DFT results

Crystal & Space group & Method & Result \\
\hline
LaRuPtGa2 & P4/nmm & r2SCAN meta-GGA & avg. Bader vol. (La) 21.3 Å^3; avg. Bader vol. (Ru) 20.0 Å^3; avg. Bader vol. (Pt) 26.3 Å^3; avg. Bader vol. (Ga) 14.5 Å^3 \\
fergusonite-type EuNbO4 & - & r2SCAN meta-GGA & fully spin-polarised energy range at the top of the valence band 0.39 eV; energy of the other spin channel's band edge above the conduction band minimum 3.26 eV \\
MoTa2V & Fm-3m, cubic & r2SCAN meta-GGA & ε″ (interband, 3 eV) 21; ε″ (interband, 5 eV) 14 \\
IrO6Sr3 & R-3, rhombohedral & r2SCAN meta-GGA & bulk-to-shear modulus ratio 2.88; speed of sound (longitudinal) 5.05 km s⁻¹; shear-wave speed c_s 2.46 km s⁻¹; mean sound velocity v_m 2.76 km s⁻¹; Debye characteristic temperature 327 K; κ_L,min 0.88 W/m·K \\